[PBE0-D3(BJ)] gaseous BH2Et: R(B-H), central atom-ligand = 1.199 Å, R(B-C), central atom-ligand = 1.548 Å, intrinsic atomic orbital charge on the central B = 0.07 e, QTAIM charge on the central B = 1.93 e